An O atom (bonded to 3 In; to 2 In and 1 Zn without the defect; 3.43 Å from the defect) at an O vacancy (charge +2; the missing O was bonded to 4 In; nearest metals In at 1.8 Å, In at 2.4 Å, In at 2.9 Å, In at 3.0 Å and Zn at 3.2 Å) in a-InZnO (In:Zn = 5:1) was studied in r²SCAN (remark: not checked against measurements; a learned potential made the glass; without the cell's charged background, about 0.2 eV higher per unit of positive charge; with the core hole its sign may differ), where its initial-state contribution to the O 1s binding energy shift from the average over O atoms in the defect-free film equals 0.30 eV and its O 1s binding energy shift in the initial-state approximation, relative to the same atom without the defect equals 0.42 eV.
Within r²SCAN, an O atom (bonded to 2 Ga and 1 Zn; 2.53 Å from the defect) at an O vacancy (charge 0; the missing O was bonded to 1 In and 2 Ga; nearest metals Ga at 1.5 Å, Ga at 1.8 Å, In at 2.9 Å, In at 2.9 Å and Zn at 3.2 Å) in amorphous In-Ga-Zn oxide (In:Ga:Zn = 1:2:1) (remark: not checked against measurements; a learned potential made the glass; with the core hole its sign may differ) is found to have an initial-state contribution to the O 1s binding energy shift from the average over O atoms in the defect-free film of 0.04 eV and an O 1s binding energy shift in the initial-state approximation, relative to the same atom without the defect of 0.04 eV.
An O atom (bonded to 2 In and 2 Zn; to 2 In and 1 Zn without the defect; 2.75 Å from the defect) at an O vacancy holding one H (charge -1; as H on metal; the missing O was bonded to 2 In and 2 Zn; nearest metals Zn at 2.0 Å, In at 2.0 Å, Zn at 2.2 Å, In at 2.4 Å and Zn at 3.1 Å) in amorphous In-Ga-Zn oxide (In:Ga:Zn = 5:1:6) was studied in r²SCAN (remark: not checked against measurements; a learned potential made the glass; it may ionize in a larger cell; metals trap two of the electrons, and in HSE06 such forms are almost never as stable as charge +1; without the cell's charged background, about 0.2 eV higher per unit of positive charge; with the core hole its sign may differ), where its initial-state contribution to the O 1s binding energy shift from the average over O atoms in the defect-free film equals -0.40 eV and its O 1s binding energy shift in the initial-state approximation, relative to the same atom without the defect equals -0.04 eV.
Within r²SCAN, an O atom (bonded to 1 In, 2 Ga and 1 Zn; 3.25 Å from the defect) at interstitial H (charge -1; as a hydroxyl; nearest metals Ga at 2.4 Å, Ga at 2.5 Å, In at 2.6 Å, Ga at 2.7 Å and In at 2.9 Å) in amorphous In-Ga-Zn oxide (In:Ga:Zn = 2:3:1) (remark: not checked against measurements; a learned potential made the glass; it may ionize in a larger cell; metals trap two of the electrons, and in HSE06 such forms are almost never as stable as charge +1; without the cell's charged background, about 0.2 eV higher per unit of positive charge; with the core hole its sign may differ) is found to have an initial-state contribution to the O 1s binding energy shift from the average over O atoms in the defect-free film of -0.14 eV and an O 1s binding energy shift in the initial-state approximation, relative to the same atom without the defect of -0.11 eV.
Within r²SCAN, an O atom (bonded to 2 In, 1 Ga and 1 Zn; 2.92 Å from the defect) at interstitial H (charge -1; as H on metal; nearest metals Zn at 1.8 Å, Zn at 1.8 Å, Zn at 2.5 Å, Zn at 2.7 Å and In at 3.0 Å) in amorphous mixed oxide of indium, gallium and zinc in the atomic proportions 1:1:2 (remark: not checked against measurements; a learned potential made the glass; usually not the lowest form at this charge; without the cell's charged background, about 0.2 eV higher per unit of positive charge; with the core hole its sign may differ) is found to have an initial-state contribution to the O 1s binding energy shift from the average over O atoms in the defect-free film of 0.12 eV and an O 1s binding energy shift in the initial-state approximation, relative to the same atom without the defect of 0.01 eV.
Within r²SCAN, an O atom (bonded to 1 Ga and 2 Zn; 3.82 Å from the defect) at interstitial H (charge -1; as a hydroxyl; nearest metals Ga at 2.5 Å, Zn at 2.6 Å, Zn at 2.7 Å, Ga at 2.7 Å and Ga at 3.6 Å) in a-GaZnO (Ga:Zn = 1:1) (remark: not checked against measurements; a learned potential made the glass; metals trap two of the electrons; includes a lasting rearrangement of the glass; without the cell's charged background, about 0.2 eV higher per unit of positive charge; with the core hole its sign may differ) is found to have an initial-state contribution to the O 1s binding energy shift from the average over O atoms in the defect-free film of -0.43 eV and an O 1s binding energy shift in the initial-state approximation, relative to the same atom without the defect of 0.11 eV.
An O atom (bonded to 3 In; 3.74 Å from the defect) at interstitial H (charge +1; as a hydroxyl; nearest metals Zn at 2.4 Å, In at 2.6 Å, In at 2.7 Å, In at 2.7 Å and Zn at 3.0 Å) in a-InZnO (In:Zn = 2:1) was studied in r²SCAN (remark: not checked against measurements; a learned potential made the glass; includes a lasting rearrangement of the glass; without the cell's charged background, about 0.2 eV higher per unit of positive charge; with the core hole its sign may differ), where its initial-state contribution to the O 1s binding energy shift from the average over O atoms in the defect-free film equals -0.11 eV and its O 1s binding energy shift in the initial-state approximation, relative to the same atom without the defect equals 0.06 eV.
An O atom (bonded to 4 In; 2.83 Å from the defect) at interstitial H (charge +1; as a hydroxyl; nearest metals In at 2.7 Å, In at 2.7 Å, In at 2.9 Å, Zn at 3.1 Å and In at 3.1 Å) in amorphous mixed oxide of indium, gallium and zinc in the atomic proportions 10:1:1 was studied in r²SCAN (remark: not checked against measurements; a learned potential made the glass; without the cell's charged background, about 0.2 eV higher per unit of positive charge; with the core hole its sign may differ), where its initial-state contribution to the O 1s binding energy shift from the average over O atoms in the defect-free film equals 0.33 eV and its O 1s binding energy shift in the initial-state approximation, relative to the same atom without the defect equals 0.09 eV.
Within r²SCAN, an O atom (neighbours Zn at 1.91 Å (which has 4 O), Zn at 1.97 Å (4 O), In at 2.20 Å (4 O), In at 2.33 Å (4 O); 2.63 Å from the defect) at an O vacancy with one H 2.5 Å away (charge -1; as H on metal; the missing O was bonded to 3 In and 1 Zn; the metals nearest to the vacant site are In at 1.6 Å, In at 1.8 Å, Zn at 2.7 Å, In at 2.7 Å and In at 3.3 Å) in amorphous In-Ga-Zn oxide (In:Ga:Zn = 5:1:3) (remark: not checked against measurements; a learned potential made the glass; metals trap two of the electrons, and in HSE06 such forms are almost never as stable as charge +1; without the cell's charged background, about 0.2 eV higher per unit of positive charge; with the core hole its sign may differ) is found to have an initial-state contribution to the O 1s binding energy shift from the average over O atoms in the defect-free film of -0.34 eV and an O 1s binding energy shift in the initial-state approximation, relative to the same atom without the defect of -0.56 eV.
An O atom (bonded to 2 Ga and 1 Zn; 3.27 Å from the defect) at interstitial H (charge +1; as a hydroxyl; nearest metals In at 2.6 Å, Zn at 2.7 Å, In at 2.7 Å, Ga at 2.7 Å and In at 3.0 Å) in amorphous mixed oxide of indium, gallium and zinc in the atomic proportions 2:1:2 was studied in r²SCAN (remark: not checked against measurements; a learned potential made the glass; without the cell's charged background, about 0.2 eV higher per unit of positive charge; with the core hole its sign may differ), where its initial-state contribution to the O 1s binding energy shift from the average over O atoms in the defect-free film equals 0.31 eV and its O 1s binding energy shift in the initial-state approximation, relative to the same atom without the defect equals 0.03 eV.
Within r²SCAN, an O atom (bonded to 1 Ga and 3 Zn; 3.49 Å from the defect) at an O vacancy (charge +2; the missing O was bonded to 2 Ga and 1 Zn; nearest metals Zn at 2.8 Å, Ga at 2.9 Å, Ga at 3.0 Å, Zn at 3.0 Å and Ga at 3.3 Å) in amorphous Ga-Zn oxide (Ga:Zn = 1:2) (remark: not checked against measurements; a learned potential made the glass; includes a lasting rearrangement of the glass; without the cell's charged background, about 0.2 eV higher per unit of positive charge; with the core hole its sign may differ) is found to have an initial-state contribution to the O 1s binding energy shift from the average over O atoms in the defect-free film of 0.23 eV and an O 1s binding energy shift in the initial-state approximation, relative to the same atom without the defect of 0.26 eV.
An O atom (neighbours Ga at 1.82 Å (which has 4 O), In at 2.08 Å (5 O), In at 2.11 Å (4 O); 2.57 Å from the defect) at an O vacancy (charge 0; the missing O was bonded to 2 In and 1 Ga; nearest metals In at 1.3 Å, In at 1.9 Å, Ga at 2.6 Å, Zn at 3.1 Å and In at 3.9 Å) in amorphous mixed oxide of indium, gallium and zinc in the atomic proportions 4:1:1 was studied in r²SCAN (remark: not checked against measurements; a learned potential made the glass; with the core hole its sign may differ), where its initial-state contribution to the O 1s binding energy shift from the average over O atoms in the defect-free film equals -0.16 eV and its O 1s binding energy shift in the initial-state approximation, relative to the same atom without the defect equals 0.39 eV.
Within r²SCAN, an O atom (bonded to 3 Ga; 2.70 Å from the defect) at interstitial H (charge -1; as a hydroxyl; nearest metals Ga at 2.5 Å, Ga at 2.5 Å, Ga at 2.7 Å, Ga at 2.9 Å and Zn at 2.9 Å) in amorphous mixed oxide of indium, gallium and zinc in the atomic proportions 1:4:1 (remark: not checked against measurements; a learned potential made the glass; metals trap two of the electrons, and in HSE06 such forms are almost never as stable as charge +1; includes a lasting rearrangement of the glass; without the cell's charged background, about 0.2 eV higher per unit of positive charge; with the core hole its sign may differ) is found to have an initial-state contribution to the O 1s binding energy shift from the average over O atoms in the defect-free film of -0.62 eV and an O 1s binding energy shift in the initial-state approximation, relative to the same atom without the defect of -0.26 eV.
An O atom (bonded to 1 In and 2 Ga; 3.53 Å from the defect) at an O vacancy holding one H (charge +1; as H on metal; the missing O was bonded to 1 In and 2 Ga; nearest metals Ga at 1.9 Å, In at 2.2 Å, Ga at 2.3 Å, Ga at 3.1 Å and Ga at 3.7 Å) in a-InGaO (In:Ga = 1:2) was studied in r²SCAN (remark: not checked against measurements; a learned potential made the glass; without the cell's charged background, about 0.2 eV higher per unit of positive charge; with the core hole its sign may differ), where its initial-state contribution to the O 1s binding energy shift from the average over O atoms in the defect-free film equals 0.60 eV and its O 1s binding energy shift in the initial-state approximation, relative to the same atom without the defect equals 0.03 eV.
Within r²SCAN, an O atom (bonded to 1 In and 3 Zn; 3.68 Å from the defect) at an O vacancy holding one H (charge +1; as H on metal; the missing O was bonded to 1 In and 2 Zn; nearest metals Zn at 1.8 Å, In at 2.1 Å, Zn at 2.4 Å, Zn at 3.4 Å and Zn at 3.5 Å) in a-InZnO (In:Zn = 1:1) (remark: not checked against measurements; a learned potential made the glass; the structure isn't a minimum in HSE06; without the cell's charged background, about 0.2 eV higher per unit of positive charge; with the core hole its sign may differ) is found to have an initial-state contribution to the O 1s binding energy shift from the average over O atoms in the defect-free film of -0.39 eV and an O 1s binding energy shift in the initial-state approximation, relative to the same atom without the defect of 0.02 eV.
An O atom (bonded to 1 In and 2 Ga; 2.99 Å from the defect) at an O vacancy (charge 0; the missing O was bonded to 3 Ga; nearest metals Ga at 1.4 Å, Ga at 1.9 Å, Ga at 2.3 Å, In at 3.4 Å and Ga at 3.7 Å) in a-InGaO (In:Ga = 1:1) was studied in r²SCAN (remark: not checked against measurements; a learned potential made the glass; with the core hole its sign may differ), where its initial-state contribution to the O 1s binding energy shift from the average over O atoms in the defect-free film equals 0.08 eV and its O 1s binding energy shift in the initial-state approximation, relative to the same atom without the defect equals -0.28 eV.
An O atom (bonded to 2 Ga and 1 Zn; 2.74 Å from the defect) at an O vacancy (charge +2; the missing O was bonded to 2 Ga and 1 Zn; nearest metals Ga at 1.6 Å, Ga at 2.4 Å, Zn at 2.8 Å, Ga at 3.4 Å and Ga at 3.6 Å) in a-GaZnO (Ga:Zn = 5:1) was studied in r²SCAN (remark: not checked against measurements; a learned potential made the glass; without the cell's charged background, about 0.2 eV higher per unit of positive charge; with the core hole its sign may differ), where its initial-state contribution to the O 1s binding energy shift from the average over O atoms in the defect-free film equals -0.16 eV and its O 1s binding energy shift in the initial-state approximation, relative to the same atom without the defect equals 0.24 eV.
Within r²SCAN, an O atom (bonded to 3 Ga; 2.75 Å from the defect) at interstitial H (charge +1; as a hydroxyl; nearest metals Ga at 2.4 Å, Ga at 2.4 Å, Ga at 2.5 Å, Ga at 2.5 Å and Ga at 2.6 Å) in non-crystalline Ga2O3 (remark: not checked against measurements; a learned potential made the glass; without the cell's charged background, about 0.2 eV higher per unit of positive charge; with the core hole its sign may differ) is found to have an initial-state contribution to the O 1s binding energy shift from the average over O atoms in the defect-free film of 0.04 eV and an O 1s binding energy shift in the initial-state approximation, relative to the same atom without the defect of 0.21 eV.
An O atom (bonded to 1 Ga and 2 Zn; 3.17 Å from the defect) at an O vacancy holding two H (charge +2; as one H on metal and a hydroxyl; the missing O was bonded to 1 Ga and 3 Zn; nearest metals Ga at 1.8 Å, Zn at 1.9 Å, Zn at 2.5 Å, Ga at 3.2 Å and Zn at 3.2 Å) in a-GaZnO (Ga:Zn = 1:5) was studied in r²SCAN (remark: not checked against measurements; a learned potential made the glass; without the cell's charged background, about 0.2 eV higher per unit of positive charge; with the core hole its sign may differ), where its initial-state contribution to the O 1s binding energy shift from the average over O atoms in the defect-free film equals -0.31 eV and its O 1s binding energy shift in the initial-state approximation, relative to the same atom without the defect equals -0.23 eV.
An O atom (bonded to 1 In, 1 Ga and 2 Zn; to 1 In, 1 Ga and 1 Zn without the defect; 2.16 Å from the defect) at interstitial H (charge -1; as H on metal; nearest metals In at 1.8 Å, Ga at 2.0 Å, Zn at 2.0 Å, Ga at 2.8 Å and Ga at 3.1 Å) in amorphous mixed oxide of indium, gallium and zinc in the atomic proportions 3:2:1 was studied in r²SCAN (remark: not checked against measurements; a learned potential made the glass; usually not the lowest form at this charge; without the cell's charged background, about 0.2 eV higher per unit of positive charge; with the core hole its sign may differ), where its initial-state contribution to the O 1s binding energy shift from the average over O atoms in the defect-free film equals 0.14 eV and its O 1s binding energy shift in the initial-state approximation, relative to the same atom without the defect equals 0.32 eV.
Within r²SCAN, an O atom (bonded to 1 In, 1 Ga and 2 Zn; to 1 In, 1 Ga and 1 Zn without the defect; 2.65 Å from the defect) at an O vacancy with one H 2.2 Å away (charge -1; as H on metal; the missing O was bonded to 1 In and 2 Ga; the metals nearest to the vacant site are Ga at 1.0 Å, Ga at 1.8 Å, In at 2.7 Å, In at 3.0 Å and Zn at 3.4 Å) in amorphous mixed oxide of indium, gallium and zinc in the atomic proportions 2:1:1 (remark: not checked against measurements; a learned potential made the glass; metals trap two of the electrons, and in HSE06 such forms are almost never as stable as charge +1; without the cell's charged background, about 0.2 eV higher per unit of positive charge; with the core hole its sign may differ) is found to have an initial-state contribution to the O 1s binding energy shift from the average over O atoms in the defect-free film of 0.05 eV and an O 1s binding energy shift in the initial-state approximation, relative to the same atom without the defect of 0.11 eV.
An O atom (bonded to 1 In and 2 Ga; to 2 In and 2 Ga without the defect; 3.36 Å from the defect) at an O vacancy holding one H (charge -1; as H on metal; the missing O was bonded to 3 In and 1 Zn; nearest metals In at 1.7 Å, Zn at 1.7 Å, In at 2.1 Å, In at 2.5 Å and Ga at 3.6 Å) in non-crystalline InGaZnO4 was studied in r²SCAN (remark: not checked against measurements; a learned potential made the glass; it may ionize in a larger cell; metals trap two of the electrons, and in HSE06 such forms are almost never as stable as charge +1; without the cell's charged background, about 0.2 eV higher per unit of positive charge; with the core hole its sign may differ), where its initial-state contribution to the O 1s binding energy shift from the average over O atoms in the defect-free film equals -0.01 eV and its O 1s binding energy shift in the initial-state approximation, relative to the same atom without the defect equals -0.15 eV.
An O atom (bonded to 1 In and 3 Zn; 3.16 Å from the defect) at an O vacancy holding one H (charge +1; as H on metal; the missing O was bonded to 2 In and 2 Zn; nearest metals Zn at 1.9 Å, Zn at 2.2 Å, In at 2.4 Å, In at 2.4 Å and Zn at 3.1 Å) in a-InZnO (In:Zn = 1:3) was studied in r²SCAN (remark: not checked against measurements; a learned potential made the glass; without the cell's charged background, about 0.2 eV higher per unit of positive charge; with the core hole its sign may differ), where its initial-state contribution to the O 1s binding energy shift from the average over O atoms in the defect-free film equals 0.36 eV and its O 1s binding energy shift in the initial-state approximation, relative to the same atom without the defect equals 0.19 eV.
An O atom (bonded to 4 In; 3.85 Å from the defect) at an O vacancy holding two H (charge 0; as two H on metals; the missing O was bonded to 1 In and 2 Ga; nearest metals Ga at 2.0 Å, Ga at 2.1 Å, In at 2.4 Å, In at 2.9 Å and Ga at 3.6 Å) in amorphous In-Ga oxide (In:Ga = 2:1) was studied in r²SCAN (remark: not checked against measurements; a learned potential made the glass; with the core hole its sign may differ), where its initial-state contribution to the O 1s binding energy shift from the average over O atoms in the defect-free film equals 0.01 eV and its O 1s binding energy shift in the initial-state approximation, relative to the same atom without the defect equals 0.00 eV.
An O atom (bonded to 2 Ga and 1 Zn; 3.26 Å from the defect) at interstitial H (charge +1; as a hydroxyl; nearest metals Zn at 2.4 Å, Ga at 2.4 Å, Ga at 2.5 Å, Zn at 2.6 Å and Ga at 2.7 Å) in amorphous Ga-Zn oxide (Ga:Zn = 2:1) was studied in r²SCAN (remark: not checked against measurements; a learned potential made the glass; without the cell's charged background, about 0.2 eV higher per unit of positive charge; with the core hole its sign may differ), where its initial-state contribution to the O 1s binding energy shift from the average over O atoms in the defect-free film equals 0.27 eV and its O 1s binding energy shift in the initial-state approximation, relative to the same atom without the defect equals 0.07 eV.
Within r²SCAN, an O atom (bonded to 2 Ga and 2 Zn; 3.53 Å from the defect) at interstitial H (charge -1; as a hydroxyl; nearest metals Ga at 2.4 Å, Zn at 2.5 Å, In at 2.6 Å, Zn at 2.8 Å and Zn at 2.8 Å) in amorphous mixed oxide of indium, gallium and zinc in the atomic proportions 1:3:2 (remark: not checked against measurements; a learned potential made the glass; metals trap two of the electrons, and in HSE06 such forms are almost never as stable as charge +1; without the cell's charged background, about 0.2 eV higher per unit of positive charge; with the core hole its sign may differ) is found to have an initial-state contribution to the O 1s binding energy shift from the average over O atoms in the defect-free film of 0.59 eV and an O 1s binding energy shift in the initial-state approximation, relative to the same atom without the defect of 0.13 eV.
Within r²SCAN, an O atom (bonded to 3 In; 3.42 Å from the defect) at an O vacancy (charge 0; the missing O was bonded to 2 In and 1 Ga; nearest metals In at 1.6 Å, Ga at 1.6 Å, In at 2.3 Å, In at 3.2 Å and Ga at 3.5 Å) in a-InGaO (In:Ga = 3:1) (remark: not checked against measurements; a learned potential made the glass; with the core hole its sign may differ) is found to have an initial-state contribution to the O 1s binding energy shift from the average over O atoms in the defect-free film of -0.16 eV and an O 1s binding energy shift in the initial-state approximation, relative to the same atom without the defect of 0.02 eV.
An O atom (neighbours In at 2.10 Å (which has 5 O), In at 2.16 Å (5 O), In at 2.20 Å (5 O), In at 2.62 Å (6 O); 2.66 Å from the defect) at an O vacancy holding one H (charge +1; as H on metal; the missing O was bonded to 2 In and 2 Zn; nearest metals Zn at 2.0 Å, In at 2.1 Å, Zn at 2.1 Å, In at 2.5 Å and Zn at 2.9 Å) in a-InZnO (In:Zn = 1:2) was studied in r²SCAN (remark: not checked against measurements; a learned potential made the glass; without the cell's charged background, about 0.2 eV higher per unit of positive charge; with the core hole its sign may differ), where its initial-state contribution to the O 1s binding energy shift from the average over O atoms in the defect-free film equals 0.18 eV and its O 1s binding energy shift in the initial-state approximation, relative to the same atom without the defect equals 0.27 eV.
Within r²SCAN, an O atom (neighbours Ga at 1.85 Å (which has 3 O), Ga at 1.92 Å (4 O), Ga at 2.05 Å (5 O); 2.36 Å from the defect) at an O vacancy holding one H (charge +1; as H on metal; the missing O was bonded to 3 Ga; nearest metals Ga at 1.7 Å, Ga at 2.1 Å, Ga at 2.2 Å, Ga at 3.4 Å and Ga at 3.6 Å) in a-InGaO (In:Ga = 1:5) (remark: not checked against measurements; a learned potential made the glass; the structure isn't a minimum in HSE06; without the cell's charged background, about 0.2 eV higher per unit of positive charge; with the core hole its sign may differ) is found to have an initial-state contribution to the O 1s binding energy shift from the average over O atoms in the defect-free film of 0.50 eV and an O 1s binding energy shift in the initial-state approximation, relative to the same atom without the defect of 1.29 eV.
Within r²SCAN, an O atom (bonded to 1 In and 2 Ga; 3.28 Å from the defect) at an O vacancy holding one H (charge -1; as H on metal; the missing O was bonded to 1 In and 2 Zn; nearest metals Zn at 1.8 Å, Zn at 2.0 Å, In at 2.1 Å, In at 3.3 Å and Ga at 3.4 Å) in amorphous mixed oxide of indium, gallium and zinc in the atomic proportions 3:1:2 (remark: not checked against measurements; a learned potential made the glass; it may ionize in a larger cell; metals trap two of the electrons, and in HSE06 such forms are almost never as stable as charge +1; without the cell's charged background, about 0.2 eV higher per unit of positive charge; with the core hole its sign may differ) is found to have an initial-state contribution to the O 1s binding energy shift from the average over O atoms in the defect-free film of 0.49 eV and an O 1s binding energy shift in the initial-state approximation, relative to the same atom without the defect of -0.25 eV.